Simulation summary

compound; system; method; remark; BE(Mo 3d5/2) relative to the Fermi edge with single-line experimental calibration [eV]; Mo 3d5/2 BE shift from the substrate signal [eV]
pristine molybdenum (110) substrate; "surface Mo atom (bonded to H and 10 Mo, and to C and Al of the adsorbate; 0.1 Å above the adsorbate-free surface's top heavy atom) beside the adsorbed product of the step AlMe2* → AlMe* + Me* (earlier: AlMe3 monomer dissociates at its bond to Me), coverage 0.89 per nm²"; RPBE ΔSCF on r2SCAN+rVV10 geometries; "its lab check passed, but had no case like this; the product may have lower forms"; 227.72; -0.18